DFT results

When a metal with a share of the trapped electrons at an O vacancy (charge 0) in amorphous InGaZnO4 generated with a cooling rate of 270 K/ps is calculated with LAK on r2SCAN geometries (remark: such values missed their lab check; a learned potential made the glass; some sites may ionize in a larger cell; some sites aren't minima in HSE06; some sites include a lasting rearrangement of the glass), the mean abs(C_Q) of ⁷¹Ga for 20 sites with Ga as that atom is 20.1 MHz, the minimum absolute ⁷¹Ga quadrupolar coupling constant C_Q among 20 sites where that atom is Ga is 8.7 MHz, the magnitude of the strongest ⁷¹Ga NMR quadrupolar coupling C_Q among 20 such Ga sites is 35.1 MHz, the standard deviation (1σ) of the magnitude of the ⁷¹Ga quadrupolar coupling constant C_Q over 20 sites where that atom is Ga is 6.4 MHz, the size of the quadrupole coupling C_Q of ⁷¹Ga (mean over the 16 sites where it's bonded to 3 O) is 20.6 MHz and the size of the quadrupole coupling C_Q of ⁷¹Ga (mean over the 4 sites where it's bonded to 4 O) is 18.3 MHz.